Task: estimate the HSE06 on r²SCAN geometries result for a Zn atom (bonded to 4 O at 1.94 to 2.08 Å) in amorphous InGaZnO₄ quenched at 270 K/ps (pristine, quenched model 3) (remark: such values missed their lab check; a learned potential made the glass).
Answer: zinc-67 quadrupolar coupling C_Q 16.3 MHz

Q: What does PBEsol (partly with r²SCAN force constants) + T-matrix and Boltzmann transport give for Mg(In) in zinc blende AsIn [#216] (defect charge -1, concentration 1e20 cm⁻³, carrier-phonon scattering not included) (remark: the same calculation in r2SCAN missed its lab check on dopants that give free carriers; the defect's scattering is probably a little low; the change in the bonds probably reaches beyond the atoms calculated; the host's gap nearly or wholly closes in this functional)?
A: The lattice contribution to thermal conductivity at 300 K including boundary scattering with L_b = 20 nm is 2.74 W/m-K, the lattice contribution to thermal conductivity at 300 K including boundary scattering with L_b = 100 nm is 5.35 W/m-K and the lattice contribution to thermal conductivity at 300 K including boundary scattering with L_b = 1000 nm is 9.88 W/m-K.

Task: estimate the RPBE result for the 70.5° [110] (0 0 1)/(2̄ 2 1) asymmetric tilt grain boundary in CsCl-type RuAl (remark: not checked against measurements).
Answer: γ_GB 1.14 J m⁻²

Task: estimate the detailed balance with unit sticking on r²SCAN+rVV10//rev-vdW-DF2 result for CH₃OH adsorbed on the Si-terminated CoSi₂(111) surface (remark: the same calculation in rev-vdW-DF2 missed its lab check on binding energies).
Answer: log10(k_d/s⁻¹) for desorption at 200 °C 9.3, log10(k_d/s⁻¹) for desorption at 300 °C 10.4 and log10(k_d/s⁻¹) for desorption at 400 °C 11.1

Task: estimate the ωB97M-V//ωB97X-D3(BJ) result for gaseous Ti(SH) (name: (sulfanyl)titanium).
Answer: energy of the relaxed anion relative to the anion at the neutral geometry -0.04 eV

Q: What does ωB97M-V//r²SCAN+rVV10 give for HNMe2 adsorbed on amorphous Si2N2O with 1.7 NH2, 3.4 OH and 3.4 NH per nm² (intact molecule, surface coverage 0.85 nm^-2) (remark: not checked against measurements; one small patch, and a learned potential made the glass; the surface is metastable, as it has a lower form)?
A: The E_slab+ads − E_slab − E_ads,free is -0.69 eV.

Task: estimate the RPBE on r²SCAN+rVV10 geometries result for a shorted capacitor of tetragonal (P4mm) BaTiO3 (001) between TiC(001) electrodes (16 cation planes thick, ending in TiO2 below and BaO above, rock-salt TiC strained to fit the film, abrupt single-domain model, polarized toward the top interface) (remark: the same calculation in HSE06 missed its lab check; the electrode is strained by up to 8.2%; a band edge may be pinned at the Fermi level).
Answer: n-type Schottky barrier with polarisation pointing away from the interface 0.67 eV, electron Schottky barrier height with polarization pointing toward the interface 0.25 eV, hole SBH at the interface on the tail side of the polarization vector 1.23 eV and hole Schottky barrier height with polarization pointing toward the interface 1.65 eV

Q: What does rev-vdW-DF2//r²SCAN+rVV10 give for tetrakis(dimethylamido)hafnium adsorbed on a full inhibitor layer of bis(dimethylamino)dimethylsilane (bound by SiMe2(NMe2)2 → SiC4H12N* + C2H6N*; 1.3 per nm²), less one molecule per cell, on bare (001) face of TiSi₂ in the C54 structure (Strukturbericht notation) (slab cell with a surface area of 1.57 nm²) (remark: not checked against measurements; includes a rearrangement of the surface; the slab has a lower form)?
A: The E_ads of the molecule (negative = bound) is -2.91 eV.

Q: What does RPBE//r²SCAN+rVV10 give for the reaction O-AlMe2* → O-Al(CH2)* + CH4 (hydrogen transfer between ligands; following O-H* + AlMe3 → O-AlMe2* + CH4; the grafted Al is bonded to one O and one OH of the surface) on hydroxylated α-Al2O3(0001), with 15.3 bridging OH per nm² (1.37 nm² cell) (remark: not checked against measurements)?
A: The ΔE_rxn (separated products) is 1.59 eV, the reaction energy with products still adsorbed is 1.68 eV and the E_des (product) is -0.09 eV.

Q: What does HSE06 on r²SCAN geometries give for an In atom (bonded to 5 O; 3.66 Å from the defect) at an O vacancy holding one H (charge +1; as H on metal; the missing O was bonded to 2 In and 1 Zn; nearest metals In at 1.9 Å, In at 2.2 Å, Zn at 3.0 Å, Ga at 3.2 Å and In at 3.7 Å) in amorphous 3:1:1 indium-gallium-zinc oxide (remark: such values missed their lab check, which had only other elements; a learned potential made the glass; includes a lasting rearrangement of the glass)?
A: The QCC C_Q for In-115 is -287 MHz.

Q: What does ωB97M-V//ωB97X-D3(BJ) give for dissociative electron attachment to gas-phase As(SH) giving SH⁻ and As (remark: not checked against measurements)?
A: The thermochemical threshold at 0 K is 0.24 eV.

Q: What does r²SCAN-D4//ωB97X-D3(BJ) give for the gas-phase dissociative ionization e⁻ + Ir(EtCp)(C2H4)2 → Ir(C2H4)2 + EtCp⁺ + 2 e⁻ (remark: not checked against measurements; a ground state's spin is unsure)?
A: The thermochemical threshold at 0 K is 11.35 eV.